Calculated properties

LaPrPt<sub>10</sub> in Immm by PBEsol -> density of states within about 0.4 eV of the Fermi energy 1.146 states/eV per atom, spin polarization near the Fermi level 42.02 %, highest spin moment of any atom 1.866 μB, mixing energy relative to PrPt<sub>5</sub> and LaPt<sub>5</sub> in the P6/mmm structure -1.582 meV per atom
K<sub>3</sub>Ag<sub>2</sub>AuCl<sub>6</sub> in C2/m by BEEF-vdW (remark: doubtful: it relaxed to a cell whose proportions differ from the given one's by over 8%) -> formation enthalpy -1.32 eV/atom
Ir4BiSb3P4 in P1 by PBEsol -> speed of sound (shear waves, polycrystal) 3.008 km s⁻¹, θ<sub>D</sub> from elastic constants 374.6 K
Cs<sub>2</sub>Pb<sub>2</sub>Br<sub>3</sub>Cl<sub>3</sub> in Cm by PET-OMat-S (machine-learned potential) -> bulk modulus B 15 GPa